DFT results

MoRuRhPt in Pmmm, no. 47; HSE06; calculated energy gap: 0.00 eV